Simulation summary

| Compound | Symmetry | Case | Theory | Remark | Mean electron mass [electron masses] |
|---|---|---|---|---|---|
| monoclinic Mg$_5$ZnSe$_6$ | No. 12 | - | DFT-LDA | - | 0.27 |
| ScInAl2N4 | P4/mmm | - | r2SCAN meta-GGA | doubtful | 0.33 |
| orthorhombic MgHf$_2$O$_5$ | No. 63 | ε$_{biax}$ = +0.5% in the (010) plane | DFT (PBEsol) | doubtful | 0.47 |
| KLaTi2O6 | Fm-3m | - | AM05 | - | 0.55 |
| Sn3Si3N8 | P-6 | - | DFT (PBEsol) | - | 0.28 |
| monoclinic Mo$_4$S$_3$Se$_4$Te | No. 8 | +1.6% axial strain in the [010] direction | r2SCAN+D3(BJ) | - | 0.66 |
| trigonal Y$_2$InAlN$_4$ | No. 156 | - | DFT (PBEsol) | - | 0.17 |
| hexagonal MoSSe | No. 187 | (0001)-plane biaxial strain: -2.25%, cell clamped out of plane | PBE+D3(BJ) | - | 0.46 |
| rhombohedral GeSi$_3$ | No. 160 | - | DFT (PBEsol) | - | 0.27 |
| rhombohedral Ag$_2$AlBZrO$_6$ | No. 160 | - | RPBE | - | 0.38 |
| monoclinic MgZnW$_2$O$_8$ | No. 3 | - | r2SCAN meta-GGA | - | 1.84 |
| monoclinic Ta$_2$O$_5$ | No. 12 | ε$_{biax}$ = -1% in the (100) plane | optB86b-vdW | - | 0.77 |
| tetragonal Pb$_2$SnGeF$_8$ | No. 99 | - | DFT-LDA | - | 1.17 |
| tetragonal GeSi$_{11}$ | No. 115 | ε$_{biax}$ = +1.2% in the (001) plane | revPBE | - | 0.28 |
| trigonal SnGeSi$_2$O$_8$ | No. 143 | - | DFT (PBE) | - | 0.56 |
| tetragonal LaYAl$_2$O$_6$ | No. 121 | - | DFT (PBE) | - | 0.66 |